Calculated properties

## monoclinic GeSi₂ [C2/c, monoclinic], (0 0 1) facet, slab thickness 6.5 Å, H-passivated
PBE results
IP: 4.70 eV

## trigonal ordered Hf₀.₇₅Zr₀.₂₅SSe [P3m1, trigonal], 2D form, 1L nanosheet
HSE06@PBE results
IP: 6.20 eV

## orthorhombic ordered Ge₀.₅Si₀.₅O₂ [Pmn2₁, orthorhombic], (1 0 0) facet, film thickness 4.2 Å
PBE+D3(BJ) results
IP: 7.28 eV

## clinopyroxene magnesium metagermanate [C2/c, monoclinic], (0 0 1) facet, film thickness 10.3 Å
PBE+D3(BJ) results
IP: 6.73 eV

## rutile SnO2 [P42/mnm], (100) surface, 11.9 Å film
HSE06 results
IP: 9.17 eV
experiment: SnO2 (P42/mnm): ionisation energy = 7.9 eV (valence band maximum relative to vacuum)

## W2Se3S [Cm], sheet, 1 layer
optB88-vdW results
remark: doubtful
IP: 5.22 eV

## rhombohedral MgPbO₃ [R3c, rhombohedral], (11-20) facet, film thickness 10.8 Å
SCAN results
IP: 7.28 eV

## rhombohedral BiSbTe₃ [R3m, rhombohedral], 2D form, 3L
r2SCAN+rVV10 results
remark: doubtful
IP: 5.08 eV

## rocksalt strontia, (1 1 0) facet, film thickness 3.6 Å
r2SCAN results
IP: 3.22 eV

## HfO2, (100) film, about 12 Å thick, with S for the outermost O
PBEsol results
IP: 6.49 eV

## monoclinic ordered Hf₀.₅Zr₀.₅O₂ [P2₁/c, monoclinic], (0 0 1) facet, film thickness 10.8 Å
HSE06@PBE results
IP: 7.73 eV

## rhombohedral ordered In₀.₈Ga₀.₂P₀.₆Sb₀.₄ [R3m, rhombohedral], (11-20) facet, film thickness 6.4 Å
PBEsol results
IP: 4.98 eV